DFT results

Within B3LYP-D4/C-PCM with 12 explicit outer waters, the aqueous species TiO(C2H4NO2)2(OH)2²⁻ (octahedral, singlet, ligand bound by 2 amine N and 1 carboxyl O; ligand, in any protonation state: glycinate) is found to have a mean titanium–carboxyl oxygen bond length of 2.096 Å, a Ti–N(ligand amine) distance (mean) of 2.339 Å, a ⟨r(Ti–O_oxo)⟩ of 1.699 Å, a Ti–O(H) bond length (avg.) of 1.933 Å, a number of hydrogen bonds donated to outer-sphere water molecules of 1 and a number of HOH···solute hydrogen bonds from the outer waters of 11.